Relaxed structures from a DFT study of a recoiling Si atom in SiO2; α-quartz structure, bonded to 4 O, 180-atom cell at 0 K, 48° from pointing at a bonded neighbour, on a line that passes 1.2 Å from the O atom 1.1 Å ahead

They can include metastable forms, forms that only their symmetry keeps from distorting, and reference structures, such as a clean host or a free molecule. Many lattices were held, and may come from another functional. Learned potentials proposed many of the starting structures, and made any amorphous part.

A supercell after a recoil (120 O and 60 Si atoms), relaxed in r2SCAN:
180
Lattice="2.4538 -12.7503 5.4025 12.269 4.2501 -5.4025 -4.9076 8.5002 10.8049" pbc="T T T"
O 10.543 4.746 -2.739
O 8.573 3.045 -2.434
Si 7.373 -0.229 -1.898
Si 12 -0.198 -1.943
Si 9.503 4.114 -1.664
O 6.328 0.847 -1.273
O 11.199 1.045 -1.262
O 8.51 5.202 -0.981
O 8.197 -0.886 -0.67
O 5.625 3.321 -0.615
O 10.355 3.416 -0.475
Si 6.175 1.907 -0.061
Si 8.636 -2.298 -0.011
Si 3.776 -2.169 0.005
Si 11.026 2.019 0.001
Si 11.039 -6.542 0.091
Si 8.372 6.291 0.209
O 12.546 -6.336 0.623
O 10.104 -2.113 0.632
O 5.226 -1.935 0.662
O 0.411 -1.653 0.716
O 7.598 2.204 0.652
O 9.829 6.596 0.827
O 5.143 1.279 1.024
O 2.75 -2.769 1.115
O 12.556 -2.757 1.096
O 10.046 1.301 1.095
O 2.783 2.462 1.115
O 7.659 -2.695 1.218
O 0.278 1.656 1.3
O 10.115 -6.967 1.353
O 7.385 5.75 1.412
Si 1.307 -2.472 1.802
Si 6.189 -2.498 1.83
Si 11.127 -2.535 1.808
Si 8.624 1.66 1.778
Si 13.496 -6.681 1.877
Si 8.625 -6.649 1.891
Si 3.809 1.488 1.909
Si 5.951 6.261 2.014
O 0.662 -3.876 2.24
O 3.01 0.103 2.201
O 5.651 -3.914 2.387
O 8.079 -8.014 2.548
O 7.973 0.405 2.546
O 8.257 9.117 2.501
O 10.663 -3.89 2.574
O 3.752 -5.644 2.8
O 6.145 7.62 2.841
O 11.231 -1.36 2.925
O 8.895 2.844 2.854
O 8.613 -5.478 3.008
O 6.182 -1.446 3.061
O 5.35 5.169 3.142
O 1.362 -1.588 3.159
O 4.258 1.961 3.402
Si 4.668 -4.515 3.519
Si 2.253 -0.319 3.579
Si 7.304 8.426 3.594
Si 7.156 -8.723 3.661
Si 9.59 -4.385 3.688
Si 6.972 -0.184 3.704
Si 9.647 3.939 3.709
O 4.125 5.776 3.672
Si 2.5 -8.704 3.751
O 1.486 -7.55 4.214
O 3.735 -3.359 4.16
O 8.737 -3.113 4.21
O 1.34 0.853 4.212
O 6.572 2.772 4.186
O 6.17 -7.651 4.343
Si 5.5 1.55 4.391
O 8.263 7.422 4.447
O 4.04 -11.59 4.452
O 6.534 9.482 4.506
O 0.685 -5.076 4.628
O 8.391 4.748 4.597
O 5.566 -5.138 4.706
O 3.349 -0.788 4.68
O 0.629 3.351 4.703
O 3.101 7.825 4.802
O 7.954 -0.69 4.91
O 3.448 -9.12 5.001
O 10.291 -5.069 4.982
Si 3.917 6.473 5.2
Si 1.246 -6.407 5.333
Si 3.751 -2.225 5.32
Si 7.11 3.737 5.338
Si 8.632 -2.067 5.443
Si 1.122 1.969 5.372
Si 6.043 -6.486 5.451
Si 8.662 6.271 5.47
Si 6.334 10.758 5.462
Si 3.86 -10.538 5.675
O 5.232 -2.041 5.942
O 6.015 4.704 5.877
O 0.392 6.482 5.929
O 5 1.54 5.951
O 5.199 6.905 6.043
O 7.471 -6.212 6.144
O 2.648 -6.04 6.051
O 0.169 -1.853 6.105
O 10.096 -1.782 6.08
O 2.489 2.277 6.153
O 2.877 5.628 6.158
O 0.015 1.426 6.433
O 7.953 2.863 6.379
O 2.692 -2.632 6.47
O 5.022 -6.937 6.599
O 7.692 -2.709 6.596
O 5.294 10.379 6.629
O 10.134 1.444 6.656
O 7.799 6.154 6.787
Si 3.771 1.791 6.998
Si 1.515 5.977 6.984
Si 6.15 6.017 7.099
Si 3.586 -6.614 7.238
Si 6.197 -2.491 7.165
Si 1.266 -2.364 7.18
Si 3.793 10.428 7.204
Si 11.115 -2.205 7.274
Si -1.287 1.901 7.257
Si 8.754 1.889 7.382
O 5.635 -3.869 7.785
O 0.757 -3.745 7.833
O 3.426 0.399 7.775
O 7.886 0.588 7.761
O 1.002 4.671 7.795
O 3.023 -7.972 7.897
O 3.441 9.002 7.855
O 4.095 2.908 8.11
O 1.67 7.135 8.099
O -1.84 0.701 8.189
O 5.873 4.864 8.243
O 6.238 -1.366 8.331
O 1.422 -1.232 8.33
O -0.987 3.095 8.273
O 6.076 7.248 8.268
O 1.138 -9.733 8.354
O 3.675 -5.5 8.406
O 9.041 2.72 8.729
Si 2.409 -0.105 8.941
Si 2.117 -8.659 9.039
Si -0.14 -4.441 8.977
Si 4.663 -4.366 8.984
Si 7.129 -0.18 8.973
Si 4.798 4.027 9.045
Si -0.012 4.173 8.953
Si -2.574 8.435 9.12
O 3.764 -3.143 9.541
O 1.49 1.117 9.484
O -0.972 5.329 9.549
O -1.154 -3.372 9.659
O 3.672 5.021 9.681
O 1.177 -7.577 9.78
O 6.12 0.81 9.751
O 8.243 -0.735 10.01
O 0.867 -4.984 10.122
O 3.229 -0.684 10.217
O 0.797 3.527 10.204
O -1.697 -0.89 10.277
O 5.573 3.325 10.279
O -1.672 7.736 10.253
Si 1.316 -6.36 10.839
Si 3.767 -2.104 10.782
Si 1.366 2.117 10.756
Si -1.159 -2.303 10.868
O -2.042 2.001 11.22
O 0.326 -2.04 11.419
O 5.253 -1.933 11.386
O 2.802 2.345 11.453
O 0.387 1.482 11.891
O 2.807 -2.659 11.966
O 0.339 -6.624 12.096
Si -1.09 1.66 12.514
Si 1.339 -2.468 12.606
O 0.842 -3.831 13.308
O -1.559 0.295 13.252
O 1.325 -1.324 13.742
O -1.191 -5.343 13.864
